DFT results

| Formula | System | Method | Remark | σ_peak (O K-edge absorption, 1st of 3 peaks) [Mb] | Oxygen K-edge photoabsorption cross section at peak 2 of 3 [Mb] | Oxygen K-edge X-ray absorption cross section at peak 3 of 3 [Mb] |
|---|---|---|---|---|---|---|
| amorphous In-Zn-O with In:Zn = 1:5 | O atom (neighbours Zn at 1.90 Å (which has 4 O), Zn at 1.92 Å (4 O), Zn at 2.00 Å (3 O), Zn at 2.00 Å (4 O); 2.61 Å from the defect) at an O vacancy (charge 0; the missing O was bonded to 4 Zn; nearest metals Zn at 1.6 Å, Zn at 1.7 Å, Zn at 1.8 Å, Zn at 2.5 Å and In at 3.0 Å), 1 eV broadening, energy scale calibrated to ZnO's measured peak | LAK with a full core hole on r²SCAN geometries | not checked against measurements; a learned potential made the glass; it may ionize in a larger cell | 0.84 | 1.06 | 0.35 |